Calculated properties

r2SCAN predicts that Sn5GeSi3C (space group Cm) ((001) biaxial strain, ε_∥ = -4.5%, ε_⊥ = 0) (remark: without LO-TO splitting) has a highest-frequency Γ mode without LO–TO splitting of 597 1/cm. PET-OMat-S (machine-learned potential) gives YTaN2O (space group Pmc21) (remark: without LO-TO splitting) a highest-frequency Γ mode without LO–TO splitting of 910 1/cm. r2SCAN gives B2NAs (space group P-4m2) (pressurized to 2.5 GPa) (remark: without LO-TO splitting) a highest-frequency Γ mode without LO–TO splitting of 869 1/cm. PET-MAD-S 1.6 (machine-learned potential) gives ZnYGaSe2STe (space group P1) (in the ZnInGaSe2STe lattice) (remark: without LO-TO splitting) a highest-frequency Γ mode without LO–TO splitting of 335 1/cm.